BaBeF4 (Pnma), (210) surface, ending in F over F and BaBeF by r²SCAN => surface formation energy 0.42 J m⁻²
Cd5TeS4 (I-4m2), (100) surface, ending in Cd5TeS4 over Cd5TeS4 by r2SCAN+rVV10 => vertical relaxation of surface tellurium (negative towards the centre of the slab) 0.51 Å
Ga2Na8O7 (P2_1/c, monoclinic), gallium vacancy, reduced coordinates (0.19, 0.72, 0.15), position 4e by r2SCAN with HSE06 band edges (remark: further charges may be stable) => full width at half maximum of the emission band at room temperature for electron capture at charge 0 0.62 eV
RhI2Cl (C2/m, monoclinic) by r2SCAN+rVV10 => monolayer IP 6.02 eV, electron affinity of the monolayer 4.53 eV, geometric thickness of one layer (without vdW radii) 3.01 Å, interlayer d-spacing of the bulk 6.39 Å, distance of closest approach between atoms of different layers 3.93 Å